Calculated properties

Sc2GaN3 in P-3m1 by GGA-PBE → formation energy from the elements -1.26 eV per atom